Formula & Case & Functional & Remark & Stable charge across the gap of Si [e] \\
\hline
O-substituted N dangling bond (two Si neighbours) near the Si$_2$N$_2$O/Si(001) interface & 0.4 Å from interface 1 on the amorphous Si$_2$N$_2$O side & HISS & one site in one model; shallow levels aren't counted & 0.00 \\
V_O near the SiO$_2$/Si(001) interface & 0.3 angstroms inside the silicon from interface 1 & HISS & one site in one model; shallow levels aren't counted & 0.00 \\
a Si dangling bond (backed by three Si) with added Br near the interface of HfO2 on Si(001) & 0.6 Å into the Si from interface 1, the upper (001) face of Si against HfO2 & DFT-HSE06 & one site in one model; shallow levels aren't counted; a lower structure may be missing & 0.00 \\
Hf replacing Si near the interface of Si$_4$O$_5$N$_2$ on Si(001) & mixed N/O coordination (1 N, 3 O), 1.7 Å inside a-Si$_4$O$_5$N$_2$ from interface 2 & TASK & one site in one model; shallow levels aren't counted & 0.00 \\